Simulation summary

Compound  Functional  Rigidity modulus [GPa]  Young's modulus of elasticity [GPa]
rock-salt indium monotelluride  r2SCAN+rVV10  16  44